Computed values

| Crystal | System | Functional | Remark | Oxygen-17 quadrupolar coupling C_Q [MHz] |
|---|---|---|---|---|
| amorphous InGaZnO4 with a low mass density of 4.75 g cm⁻³ | O atom (bonded to 3 In; 3.08 Å from the defect) at an O vacancy (charge 0; the missing O was bonded to 3 In; nearest metals In at 1.8 Å, In at 1.9 Å, In at 2.3 Å, Ga at 3.2 Å and Zn at 3.6 Å) | LAK on r²SCAN geometries | such values missed their lab check; a learned potential made the glass | 5.43 |